Calculated properties

[RPBE ΔSCF on r2SCAN+rVV10 geometries] (110) surface of molybdenum with a 2×1 superstructure of oxygen in threefold hollows at half-monolayer coverage, surface Mo atom (bonded to O and 10 Mo, and to N of the adsorbate; 1.0 Å below the adsorbate-free surface's top heavy atom) beside intact adsorbed Ti(NMe2)4, coverage 0.89 per nm² (remark: its lab check passed, but had no case like this; at best metastable, as a reacted form is lower): Mo 3d5/2 binding energy (referenced to the Fermi level, calibrated to one measured line) = 228.15 eV, ΔE_B(Mo 3d5/2) relative to the substrate line = 0.26 eV